Calculations on the point defect Mn_Cu (site 2 of 2) in Cu₂Y₂Te [P6̄m2, no. 187] (5.56% Mn) with DFT-r2SCAN yield a N(E) within ~0.4 eV of EF of 0.591 states/eV per atom, a spin polarisation of the electronic states near the Fermi level of -9.35 % and a largest local magnetic moment (spin contribution) of 3.560 Bohr magnetons.

Calculations on the (100) surface plane of CdMgTe₂ [Pmn2₁, no. 31] (11.4 Å film) with vdW-DF-cx yield an ionization potential (IP) of 5.67 eV.

Calculations on In₃VMg₂S₈ [R3̄m, no. 166] with DFT-r2SCAN (remark: doubtful: the run may have ended in a false, metastable or unconverged electronic or spin state) yield a N(E) within ~0.4 eV of EF of 0.224 states/eV per atom, a spin polarisation of the electronic states near the Fermi level of 99.53 % and a largest local magnetic moment (spin contribution) of 1.903 Bohr magnetons.

Calculations on the (001) surface of WIr8 [I4/mmm] (7.7 Å film) with DFT (LDA) (remark: doubtful: it includes the strain energy of another functional's geometry) yield an E_surf of 4.13 J/m^2.

Calculations on Cr₂Zr₃N₅ [C2/m, no. 12] with DFT-PBEsol yield a N(E) within ~0.4 eV of EF of 0.350 states/eV per atom, a spin polarisation of the electronic states near the Fermi level of -25.39 % and a largest local magnetic moment (spin contribution) of 1.900 Bohr magnetons.

Calculations on the (100) surface plane of Nb₆Ti₂Zr [C2/m, no. 12] (9.6 Å film) with r2SCAN+SOC yield a N(E) within ~0.2 eV of EF of 1.315 states/eV per atom.

With HISS, we obtain for the (100) surface of V4Al3 [I4/mmm] (4.7 Å film) (remark: doubtful: it includes the strain energy of another functional's geometry) an E_surf of 2.46 J/m^2.

Calculations on Pb substituting for Ga in Nb2GaC MAX phase [P63/mmc] (1 in 8) with DFT-PBEsol yield a N(E) within ~0.4 eV of EF of 0.419 states/eV per atom.